Fe2Bi5O12 [C2/m], (1-11) facet by DFT (r2SCAN) -> surface energy per unit area 0.27 J/m2